DFT results

Ag2B (Immm), at 4 GPa
functional: DFT-r2SCAN
density: 8.835 g/cm³
mean distance to the nearest neighbour: 2.398 Å
mean distance from the Ag site to its 3 nearest neighbours: 2.399 Å

Ag7Cu (P4/mmm)
functional: mBEEF
density of states within about 0.2 eV of the Fermi level: 0.267 states/eV per atom

HfTaSnTe6 (P3m1), under uniaxial strain of +2% in the [11-20] direction
functional: r²SCAN+D3(BJ)
lattice constant a: 3.934 Å
lattice constant c: 20.21 Å
density: 7.529 g/cm³
mean distance to the nearest neighbour: 2.867 Å
shortest distance from Te to its first shell of neighbours: 2.828 Å
longest distance from Te to its first shell of neighbours: 2.915 Å

Sr3In2O4Te2 (R-3m)
functional: rVV10
density of states within about 0.4 eV of the Fermi level: 0.254 states/eV per atom